First-principles data

With CCSD(T)//PBE0-D3(BJ), we obtain for the gas-phase reaction Hf(SiH3)Cl3 → HfCl3 + SiH3 (remark: not checked against measurements) a ΔH_diss(298 K) of the bond of 255.1 kJ/mol.
Calculations on the NiSi(010) slab with one Cu atom substituted at the Ni site 5.0 Å below its Ni/Si-terminated surface (shortest axis b, longest axis c) with BEEF-vdW on rescaled rev-vdW-DF2 geometries (remark: the same calculation in rev-vdW-DF2 missed its lab check on pure metals) yield a ΔE for host + Cu(s) → host with Cu replacing one Ni + Ni(s, ferromagnetic) of 1.29 eV.
Calculations on gaseous Te(vinyl)⁺ (triplet, cation of: vinyltellurium) with ωB97X-D3(BJ) yield a Te partial atomic charge (Hirshfeld) of 0.75 e, a Hirshfeld group charge q(CH=CH₂) of 0.25 e, an integrated spin density on the Te atom (Hirshfeld partitioning) of 1.71 and a Hirshfeld α − β electron population of the CH=CH₂ ligand of 0.29.
Calculations on an O atom (bonded to 2 In and 1 Zn at 2.03 to 2.17 Å) in InGaZnO4 in a low-density amorphous state at 5.24 g/cm³ (defect-free quenched configuration #2) with DFT (r2SCAN) (remark: such values missed their lab check; a learned potential made the glass) yield a ¹⁷O C_Q of 4.15 MHz and an EFG asymmetry parameter η of 0.74.